Simulation summary

With PET-OMat-S (machine-learned potential), we obtain for a neutral Hg vacancy in BaHg2 (Imma) (24-atom cell, Ba-rich) a defect formation energy of 0.02 eV. With HSEsol, we obtain for InGa4N2As3 (11-20) (R3m) (5.6 Å slab) (remark: doubtful: the cell's symmetry or starting geometry may have kept it from a lower structure) a calculated band gap of 1.17 eV. Calculations on MgAl2Se4 (I-42m) with GGA-PBEsol yield an elastic constant C44 of 20.11 GPa and a Poisson's ratio (Hill average) of 0.299. With DFT-LDA, we obtain for Pb substituting for Sn in Pd2AuSnSb (P3m1) (1 in 6) (remark: doubtful: it includes the strain energy of another functional's geometry) a substitution energy of 0.69 eV. Calculations on Cs2BrClF12 (R-3) with AM05 (remark: doubtful: it includes the strain energy of another functional's geometry) yield an energy of mixing from CsClF6 and CsBrF6 in the R-3 structure of 0.119 meV/atom. Calculations on the (100) surface of Cd3SnSe4 (I-42m) (9.4 Å film) with N12 yield an electron affinity of 4.79 eV. Calculations on ScHf2NiCu2Al3 (010) (Amm2) (11.1 Å slab) with r²SCAN+rVV10 yield a density of states within about 0.2 eV of the Fermi level of 0.637 states/eV per atom. Calculations on Cu3Sn (100) (I4/mmm) (5.7 Å slab) with HSE (remark: doubtful) yield a density of states within about 0.2 eV of the Fermi level of 0.248 states/eV per atom.